Computed values

DD-PBE0 on HSE06 geometries predicts that the Y$_{Al}$–Y$_{Al}$ complex in wurtzite AlN (space group P6$_3$mc) (charge -1, spin 1/2, about Cs symmetry, nucleus: Al with 4 N at 1.87 to 1.90 Å, 5.33 Å from the atom with the most spin) (remark: the isotropic part lacks core polarization) has a ²⁷Al Fermi contact coupling A$_{iso}$ of 30.6 MHz and a b(²⁷Al) = (A$_∥$ − A$_{iso}$)/2 of 1.31 MHz.
HSE06 gives the Hf$_{Al}$–Hf$_{Al}$ complex in α-Al$_2$O$_3$ (charge +1, spin 1/2, about D3 symmetry, nucleus: Al with 6 O at 1.84 to 1.97 Å, 3.27 Å from the atom with the most spin, mean of 6 alike) (remark: the isotropic part lacks core polarization) a ²⁷Al Fermi contact coupling A$_{iso}$ of 0.67 MHz and a b(²⁷Al) = (A$_∥$ − A$_{iso}$)/2 of 0.30 MHz.